Crystal & Space group & Case & Method & Remark & Result \\
\hline
ordered TiIn$_{0.2}$Al$_{0.8}$ & P4/mmm, No. 123 & - & hybrid DFT (HSE06) & doubtful: it includes the strain energy of another functional's geometry & formation enthalpy -0.41 eV/atom \\
Rb$_{6}$Au$_{2}$IBr$_{3}$ & C2, No. 5 & on the lattice of Cs6Au2IBr3 & DD-r²SCANH & - & calculated E$_{g}$ (direct) 5.193 eV \\
PdNiIn$_{3}$ intermetallic & P3m1, No. 156 & - & PBEsol+DMFT & - & max. long-lived d moment (PM state) 0.032 μB; largest instantaneous d-shell magnetic moment 0.954 μB; quasiparticle mass enhancement 1/Z 1.134 \\
NbW intermetallic & Cmmm, No. 65 & - & DFT (r2SCAN) & - & formation enthalpy -0.04 eV/atom \\
cesium potassium lithium oxide (CsKLi$_{2}$O$_{2}$) & Cm, No. 8 & - & DFT (PBEsol) & - & lowest Γ-point phonon frequency excluding acoustic modes (imaginary reported as negative) 46.95 cm^-1; average high-frequency dielectric constant 3.419; polarization-averaged long-wavelength refractive index 1.849 \\
Ba2SnF8 & C2/m & - & r²SCAN+D3(BJ)-ATM & - & average electron effective mass 0.75 m₀ \\
CoAu$_{5}$ intermetallic & Cmmm, No. 65 & - & DFT (r2SCAN) & not the ground state & volume 16.8 Å3/atom \\
Ca4Cl3FAt4 & I-42m & - & HSE06+D3 & - & calculated E$_{gap}$ 3.95 eV \\
CsScSeTe & R3m & - & DFT (r2SCAN) & - & density 4.876 g cm⁻³; average nearest-neighbor distance 3.029 angstrom; unit-cell parameter a 4.196 angstrom; unit-cell edge length c 25.77 angstrom; average distance from the Cs site to its 6 nearest neighbors 3.673 angstrom \\
potassium lead mercury chloride (K$_{2}$PbHgCl$_{6}$) & R3, No. 146 & - & PET-MAD-S 1.6 (machine-learned potential) & - & formation enthalpy -1.55 eV/atom \\
ordered Cs$_{0.5}$K$_{1.5}$S & P$\bar{4}$m2, No. 115 & - & AM05 & - & volume 35.8 Å3/atom \\
Ga$_{2}$AlBSb$_{4}$ & P3m1, No. 156 & - & OFR2 & - & formation enthalpy 0.06 eV/atom \\